Calculated properties

Crystal	Case	Theory	Remark	Spin-only total magnetic moment of the supercell, charge state +2 [μB]	Smallest Ge-Ge interatomic distance across the vacant site (charge state +2) [angstrom]
oxygen vacancy near the GeO<sub>2</sub>/Ge(001) interface	distance to interface 1 = 4.8 Å, in a-GeO<sub>2</sub>, Ge coordination number 2	HSE06	one site in one model	0.00	4.24